Within SevenNet-0 (machine-learned potential), Sr3Ca3GeS8 (R-3m, no. 166) is found to have a lowest optical phonon at the zone centre (negative if imaginary) of 69.75 cm⁻¹.

Within r2SCAN, YInGa2N4 (I-4, no. 82) (-3.6% biaxial strain in the (001) plane, other dimensions held) is found to have a lowest optical phonon at the zone centre (negative if imaginary) of 142.7 cm⁻¹, a mean electronic relative permittivity of 6.104, a long-wavelength refractive index (mean over directions) of 2.471 and a birefringence (extraordinary less ordinary index) of -0.029.

rutile tin dioxide (+3% biaxial strain in the (100) plane, other dimensions held) was studied in rigid-ion Morse (force field), where its lowest optical phonon at the zone centre (negative if imaginary) equals 161.5 cm⁻¹.

Within HSE06, Sc4BiSb3 (Cmmm) is found to have a lowest optical phonon at the zone centre (negative if imaginary) of 63.14 cm⁻¹.

Na2SeI4 (I4/mmm) was studied in SevenNet-0 (machine-learned potential), where its lowest optical phonon at the zone centre (negative if imaginary) equals -27.75 cm⁻¹.

zirconium ditelluride (R-3m, no. 166) (-1% biaxial strain in the (0001) plane) was studied in rVV10, where its lowest optical phonon at the zone centre (negative if imaginary) equals 93.70 cm⁻¹.

Within r2SCAN, Cs2Cd2F4BrCl (I4mm) is found to have a lowest optical phonon at the zone centre (negative if imaginary) of 49.01 cm⁻¹, a mean electronic relative permittivity of 2.499, a long-wavelength refractive index (mean over directions) of 1.581 and a birefringence (extraordinary less ordinary index) of 0.050.

Within PET-OMAD-S+D3(BJ) (machine-learned potential), InGa2Al3As6 (P3m1) (+3% biaxial strain in the (0001) plane) is found to have a lowest optical phonon at the zone centre (negative if imaginary) of 32.12 cm⁻¹.

Within HSE06, NbPdAl (P63/mmc, no. 194) is found to have a lowest optical phonon at the zone centre (negative if imaginary) of -35.21 cm⁻¹.

YHfP2 (R-3m, no. 166) was studied in PET-MAD-S 1.6 (machine-learned potential), where its lowest optical phonon at the zone centre (negative if imaginary) equals 116.0 cm⁻¹.

Zr3GeO8 (Pmmm) was studied in rigid-ion Morse (force field), where its lowest optical phonon at the zone centre (negative if imaginary) equals -28.48 cm⁻¹.

Within PET-MAD-S 1.6 (machine-learned potential), AgTl2GaF6 (P-3m1, no. 164) is found to have a lowest optical phonon at the zone centre (negative if imaginary) of 39.40 cm⁻¹.

Hg4SSe3 (Cm, no. 8) was studied in MACE-MPA-0 (machine-learned potential), where its lowest optical phonon at the zone centre (negative if imaginary) equals 20.71 cm⁻¹.

Sn3Si6C (Imm2, no. 44) (+3% biaxial strain in the (001) plane, other dimensions held) was studied in PBEsol, where its lowest optical phonon at the zone centre (negative if imaginary) equals -101.9 cm⁻¹.

PbSr3S4 (P4/mmm, no. 123) was studied in LDA, where its lowest optical phonon at the zone centre (negative if imaginary) equals 44.24 cm⁻¹.

Within r2SCAN, TaNb3AsP3 (Pmm2, no. 25) is found to have a lowest optical phonon at the zone centre (negative if imaginary) of 84.35 cm⁻¹.

Within r2SCAN, alpha-silver gallium oxide is found to have a lowest optical phonon at the zone centre (negative if imaginary) of 80.48 cm⁻¹.

SrPtTeO6 (P312, no. 149) was studied in PBEsol, where its lowest optical phonon at the zone centre (negative if imaginary) equals 123.6 cm⁻¹, its mean electronic relative permittivity equals 4.476, its long-wavelength refractive index (mean over directions) equals 2.116 and its birefringence (extraordinary less ordinary index) equals -0.443.

Within HSE06, LuCuO2 (R-3m, no. 166) (+2% biaxial strain in the (10-10) plane, other dimensions held) is found to have a lowest optical phonon at the zone centre (negative if imaginary) of 110.8 cm⁻¹.

Within PBEsol, KHCl2 (I4/mcm, no. 140) (on the lattice of KHBr2) is found to have a lowest optical phonon at the zone centre (negative if imaginary) of 36.89 cm⁻¹, a mean electronic relative permittivity of 2.375, a long-wavelength refractive index (mean over directions) of 1.541 and a birefringence (extraordinary less ordinary index) of -0.126.

Within r²SCAN+rVV10, Sn2WMoS8 (P3m1) is found to have a lowest optical phonon at the zone centre (negative if imaginary) of -35.17 cm⁻¹.

Within r2SCAN, K3NaN4Br2 (Cm) (on the lattice of K3NaN4Cl2) is found to have a lowest optical phonon at the zone centre (negative if imaginary) of 60.36 cm⁻¹.

Ag2CdTiS2Se2 (Fmm2, no. 42) was studied in PBEsol, where its lowest optical phonon at the zone centre (negative if imaginary) equals 32.17 cm⁻¹.

Ba4Zr3O10 (I4/mmm) was studied in MACE-MPA-0 (machine-learned potential), where its lowest optical phonon at the zone centre (negative if imaginary) equals 51.32 cm⁻¹.